Calculated properties

r²SCAN run on Ru2ScSi2 (#57) finished: maximum sphere-projected spin moment = 0.66 μ_B
r²SCAN run on OsCa2K3O6 (#12) finished: maximum sphere-projected spin moment = 1.45 μ_B
r2SCAN+U run on NiHg4F10 (#12) finished: maximum sphere-projected spin moment = 1.75 μ_B
r²SCAN run on Sc2Y3 (#166) finished: maximum sphere-projected spin moment = 0.73 μ_B
r2SCAN+U run on CrVO3 (R-3) finished: maximum sphere-projected spin moment = 2.41 μ_B
r²SCAN run on Pd2CoTe4 (#12) finished: maximum sphere-projected spin moment = 1.58 μ_B
r²SCAN run on ordered ScIn0.5Al0.5 (#123) finished: maximum sphere-projected spin moment = 0.30 μ_B
r²SCAN run on Ir4NiCo4 (#139) finished: maximum sphere-projected spin moment = 1.95 μ_B, energy change from the most favourable altermagnetic order to the most favourable competing order = -124 meV per magnetic atom